Calculated properties

With SCAN, we obtain for TiHfSO (P3m1) a formation energy of -2.01 eV per atom.

With PBE+U, we obtain for GdRbSiSe<sub>4</sub> (P2<sub>1</sub>2<sub>1</sub>2<sub>1</sub>) a formation energy of -1.51 eV per atom.

With SevenNet-0 (machine-learned potential), we obtain for Rb2SrBaBr6 (P21/c) a formation energy of -2.13 eV per atom.

With optB88-vdW, we obtain for trigonal Hf2SSeTe2 (#156) a formation energy of -1.27 eV per atom.